{"formula": "bilayer of SnSSe (S-Sn-Se from the bottom) on GaSe midway between AbbA BcA and AbbA CaB stacking", "case": "site letters run upward, cations lowercase and anions uppercase, layers constrained to equal in-plane lattice constants", "xc": "HSE06-D3(BJ) on r2SCAN+rVV10 geometries", "remark": "not checked against measurements; sensitive to the layer spacing, which this method didn't relax", "energy measured from the AbbA BcA stacking sequence [meV per unit cell]": 28.03}